Formula, Symmetry, System, Method, out-of-plane strain normal to (0001) [%]
Co12 Ta1 Ti3, R-3m, +2.4% (0001) biaxial strain, DFT-LDA, -1.333